CrFeCoSi [F-43m], (110) surface, 8.0 Å film / revPBE (remark: doubtful) / WF 4.5 eV
AlCo3 [Pm-3m] / DFT-PBE (remark: doubtful: it includes the strain energy of another functional's geometry) / enthalpy of mixing ΔH_mix with respect to pure Fm-3m aluminum and Fm-3m cobalt -156.9 meV/atom